Computed values

compound  space group  theory  remark  ΔH_mix relative to TiP2S6 (R3) and TiAs2S6 (R3) [meV/atom]
AsPS6Ti  R3  SCAN0  doubtful: it includes the strain energy of another functional's geometry  5.446